At the hybrid DFT (HSE06) level, a Zn interstitial defect in 2H-molybdenum(IV) telluride (P63/mmc) (remark: a lower state may be missing; a less sure level; this method missed its lab check) shows a (+/0) level relative to the valence band maximum of 0.71 eV and a (+/0) level's depth below the conduction band minimum of 0.50 eV.

According to G₀W₀@r²SCAN + r²SCAN relaxation energies, a Ru atom occupying an Al lattice site in rhombohedral aluminium trifluoride (remark: less sure for a partly filled d or f shell; the host's gap may be too narrow; not converged with the cell's size; not checked against measurements) has a (0/−) level relative to the valence band maximum of 8.84 eV.

According to DD-RSH-CAM, a W interstitial defect in InAl7N8 (Cm) (chemically ordered alloy) (remark: a lower state may be missing; spin-orbit coupling matters here, and is left out; less sure for a partly filled d or f shell; this method missed its lab check) has a (4+/3+) level relative to the valence band maximum of 1.54 eV, a (4+/3+) level's depth below the conduction band minimum of 3.69 eV, a (3+/2+) level relative to the valence band maximum of 2.65 eV, a (3+/2+) level's depth below the conduction band minimum of 2.58 eV, a (2+/+) level relative to the valence band maximum of 3.47 eV and a (2+/+) level's depth below the conduction band minimum of 1.75 eV.

At the DD-r²SCAN level, a vacancy–Al defect pair (V_N–Al_Si) in beta-trisilicon tetranitride (ground-state configuration in each charge state) (remark: not checked against measurements) shows a (0/−) level relative to the valence band maximum of 4.14 eV, a pressure coefficient of the (0/-1) charge transition level with respect to the valence band edge of 13 meV/GPa and a pressure coefficient of the (0/-1) transition level relative to the conduction band, as depth below the CBM of 1 meV/GPa.

At the r²SCAN+rVV10 + SOC level, an adatom of Ni on free-standing monolayer h-BN (remark: such values missed their lab check) shows a (+/0) level relative to the valence band maximum of 0.95 eV, a Fermi-level position of the +1/0 charge-state transition, with the vacuum level as zero of -5.09 eV, a (0/−) level relative to the valence band maximum of 4.11 eV and a Fermi-level position of the 0/-1 charge-state transition, with the vacuum level as zero of -1.93 eV.

According to DD-RSH-CAM, a B atom occupying a Ga lattice site in ZnInGaO4 (IGZO) (R3m) (remark: the carriers may be the host's own; a charge may not be stable; the host's gap may be too wide) has a (2+/+) level relative to the valence band maximum of 1.71 eV and a (2+/+) level's depth below the conduction band minimum of 2.76 eV.

According to r²SCAN+rVV10 with HSE06 band edges + a hydrogenic model with r²SCAN's band mass, interstitial C in rhombohedral Sb2Te3 (R-3m) (remark: an unsure finite-size correction; a lower state may be missing; spin-orbit coupling matters here, and is left out; this method missed its lab check) has a (0/−) level relative to the valence band maximum of 0.00 eV, a (0/−) level's depth below the conduction band minimum of 0.43 eV, a (−/2−) level relative to the valence band maximum of 0.00 eV and a (−/2−) level's depth below the conduction band minimum of 0.43 eV.

According to r²SCAN with HSE06 band edges, interstitial Mo in ScAl7N8 (Cm) (an ordered alloy) (remark: a lower state may be missing; less sure for a partly filled d or f shell; an unsure finite-size correction; the host's gap may be too narrow) has a (3+/2+) level relative to the valence band maximum of 2.01 eV, a (3+/2+) level's depth below the conduction band minimum of 3.33 eV, a (2+/+) level relative to the valence band maximum of 2.77 eV and a (2+/+) level's depth below the conduction band minimum of 2.58 eV.

According to hybrid DFT (HSE06), a Zn interstitial defect in cubic boron monoarsenide (F-43m) (remark: a lower state may be missing; a less sure level; may be too deep; this method missed its lab check) has a (2+/+) level relative to the valence band maximum of 1.17 eV, a (2+/+) level's depth below the conduction band minimum of 0.66 eV, a (+/0) level relative to the valence band maximum of 1.59 eV and a (+/0) level's depth below the conduction band minimum of 0.24 eV.

According to DFT (r2SCAN), the N vacancy in wurtzite aluminium nitride (spin-polarized, total moment 0 μB at charge state -1 and 1 μB at charge state -2) (remark: the spin is unsure; this method missed its lab check) has a (−/2−) level relative to the valence band maximum of 4.64 eV and a (−/2−) level's depth below the conduction band minimum of 0.27 eV.

At the r²SCAN+rVV10 with HSE06 band edges + a hydrogenic model with r²SCAN's band mass level, a Na interstitial defect in hexagonal cadmium(II) selenide (remark: a lower state may be missing; spin-orbit coupling matters here, and is left out) shows a (+/0) level relative to the valence band maximum of 1.57 eV and a (+/0) level's depth below the conduction band minimum of 0.02 eV.

At the HSE06 + a hydrogenic model with r²SCAN's band mass level, an Ag interstitial defect in cubic indium monophosphide (F-43m) (remark: a lower state may be missing; less sure for a partly filled d or f shell; this method missed its lab check) shows a (+/0) level relative to the valence band maximum of 1.42 eV and a (+/0) level's depth below the conduction band minimum of 0.00 eV.

According to DD-RSH-CAM, Br on O's site in rutile TiO2 (P42/mnm) (remark: this method missed its lab check) has a (+/0) level relative to the valence band maximum of 3.47 eV and a (+/0) level's depth below the conduction band minimum of 0.61 eV.

At the hybrid DFT (HSE06) level, an Os atom occupying a Ga lattice site in beta-gallium sesquioxide (C2/m) (ground-state configuration in each charge state) (remark: not checked against measurements) shows a (2+/+) level relative to the valence band maximum of 1.88 eV, a pressure coefficient of the (+2/+1) charge transition level with respect to the valence band edge of -3 meV/GPa and a pressure coefficient of the (+2/+1) transition level relative to the conduction band, as depth below the CBM of 50 meV/GPa.

At the rev-vdW-DF2 level, substitutional defect Sn_Bi in an unsupported BiOCl sheet one monolayer thick (remark: such values missed their lab check) shows a (+/−) level relative to the valence band maximum of 1.42 eV, a (+/−) level's depth below the conduction band minimum of 1.34 eV and a Fermi-level position of the +1/-1 charge-state transition, with the vacuum level as zero of -6.24 eV.

According to HSE06 + a hydrogenic model with r²SCAN's band mass, interstitial Ag in rutile SnO2 (P42/mnm) (remark: a lower state may be missing; less sure for a partly filled d or f shell; the host's gap may be too narrow; this method missed its lab check) has a (+/0) level relative to the valence band maximum of 2.84 eV and a (+/0) level's depth below the conduction band minimum of 0.03 eV.